Simulation summary

bare W(110), surface W atom (bonded to 10 W, and to Cl of the adsorbate; level with the adsorbate-free surface's top heavy atom; one of 3 alike) beside reacted TaCl5 (split into Cl4Ta (on W) and Cl (on W)), coverage 0.88 per nm² by r2SCAN on r2SCAN+rVV10 geometries (remark: other products may be lower) → initial-state Bader charge of W (no core hole) 0.13 e, Bader charge of W with the core hole (hole charge included) -0.43 e, initial-state ΔBE(W 4f7/2) range across like atoms (max − min) 0.09 eV
a-InGaZnO (In:Ga:Zn = 5:1:3), Zn atom (bonded to 4 O; 3.68 Å from the defect) at an O vacancy (charge 0; the missing O was bonded to 2 In, 1 Ga and 1 Zn; nearest metals Ga at 1.8 Å, In at 2.1 Å, In at 2.1 Å, Zn at 2.5 Å and Ga at 3.5 Å) by DFT (r2SCAN) (remark: not checked against measurements; a learned potential made the glass; with the core hole its sign may differ) → initial-state ΔBE(Zn 1s) vs. the Zn mean in the defect-free film -0.08 eV, Zn 1s binding energy shift without final-state effects, relative to the same atom in the absence of the defect -0.04 eV
a-HfO2 dielectric layer contacted on both sides by Ti3AlC(001), int. 2 by LAK (remark: one small model of the interface; the same calculation in HSE06 failed its lab check on electron barriers) → metal/oxide valence band offset, E_F − E_V(oxide) 3.95 eV
HfF4(100) + 1 HfF4 unit, reaction Hf* + 4 F* + 3 HCl(g) → HfFCl3(g) + 3 HF(g) at the added Hf atom (originally bonded to 6 F), 1.52 nm² supercell by HSE06-D3(BJ)//r2SCAN+rVV10 (remark: r2SCAN+rVV10 missed its lab check on which materials etch) → net reaction energy per atom removed 2.06 eV
(100) twin boundary in monoclinic ZrO2 by DFT (r2SCAN) (remark: from thin grains and few k-points, so it can be tenths of an eV off) → highest occupied state energy referenced to the bulk valence-band maximum 0.01 eV, lowest unoccupied level minus the bulk CBM 0.00 eV
InP (F-43m) with Si on 3.12% of the In sites (6.1×10²⁰ cm⁻³), periodic array of neutral dopants, at the undoped r2SCAN+rVV10 lattice, no spin-orbit coupling by DFT (r2SCAN) (remark: not checked against measurements) → number of free electrons per dopant atom 1
gaseous AsFBr2, name: dibromofluoroarsine by ωB97M-V//ωB97X-D3(BJ) → E(cation, optimized) − E(cation, neutral geometry) -0.31 eV, anion relaxation energy (E_relaxed − E_neutral geometry) -1.52 eV
gas-phase reaction NH3 + cyclo[OSiH2OSiH2] → NH2SiH2OSiH2OH, second reactant: a molecular model of a siloxane ring of two Si; surface modeled: silica by ωB97X-D3(BJ) → ΔS of reaction at 1 bar and 298 K -107.3 J/(mol K), zero-point energy correction to the reaction enthalpy 6.2 kJ/mol
c-indium oxide, Ni at the In position, charge 0, spin 1/2, on the In site with 6 O at a mean 2.18 Å, about Ci symmetry by r2SCAN on HSE06 geometries → spin population summed over all In atoms 0.01 electrons, spin population summed over all Ni atoms 0.95 electrons, spin population summed over all O atoms 0.04 electrons
TiCl4(AsH3) → TiCl4 + AsH3 (gas phase) by ωB97M-V//ωB97X-D3(BJ) (remark: not checked against measurements) → bond strength (BDE, 0 K) 0.01 eV
the gas-phase dissociative ionization e⁻ + Zn(CH2tBu)Cl → Zn(CH2tBu)⁺ + Cl + 2 e⁻ by PBE0-D3(BJ)//ωB97X-D3(BJ) (remark: not checked against measurements) → 0 K thermochemical threshold energy 11.32 eV
gaseous AlCl3(C2H4)⁻, doublet, anion of: trichloro(ethylene)aluminium by ωB97X-D3(BJ) → largest Cl–Al–Cl bond angle 109 °
Si dangling bond (backed by two Ge and one O) with added NH2 near the interface of HfO2/SiO2 on Si0.75Ge0.25(001) strained to Si, 0.4 Å into the Si0.75Ge0.25 from interface 4, lower (001) face of Si0.75Ge0.25 against SiO2 by DFT (r2SCAN) (remark: one site in one model; shallow levels aren't counted; a lower structure may be missing) → charge state stable throughout the band gap of Si0.75Ge0.25 0.00 e
hydroxylated m-HfO2(-111) with 2.3 terminal and 2.3 bridging OH groups per nm², band of the bend of OH bonded to two Hf (the 4th highest in wavenumber of 4 such; one mode per cell) at the reacting site after the step O-H* + SiMe3(NMe2) → O-SiMe3* + HNMe2, 1.3 nm² surface cell by DFT-PBEsol (remark: not checked against measurements; the product may have lower forms; rough, from few k-points) → IR intensity per cell summed over both in-plane directions 120 km/mol
BH(a) → B(a) + H(a) on the Ir(211) surface predosed with fluorine to a coverage of 14.6 atoms/nm², supercell area of 1.09 nm² by harmonic transition-state theory on rev-vdW-DF2 (remark: this method missed its lab check on clean surfaces' barriers; the layer rearranges into a higher form than its reference, and a lower one may exist; the layer has a lower arrangement that the search missed; the layer rearranges into a lower form than its reference) → log10(k_1/s⁻¹), forward step, T = 200 °C 2.0, log10(k_1/s⁻¹), forward step, T = 300 °C 3.9, log10(k_1/s⁻¹), forward step, T = 400 °C 5.3
alpha-quartz SiO2 (space group P3221), B on Si's site next to Mg on Si's site, charge -2, spin 1/2, about C1 symmetry, nucleus: O with 1 B at 1.45 Å and 1 Si at 1.59 Å, 2.3 Å from the atom with the most spin by hybrid DFT (HSE06) → ¹⁷O hyperfine coupling (A_xx + A_yy + A_zz)/3 -17.6 MHz, uniaxial hyperfine constant b of the oxygen-17 nucleus (A∥ = a + 2b) -10.1 MHz, ¹⁷O NQCC -5.81 MHz, asymmetry of the EFG tensor 0.05, integrated spin magnetization in the atom's Voronoi volume 0.054 electrons, N_s↑ − N_s↓ in the atom's PAW sphere 0.003 electrons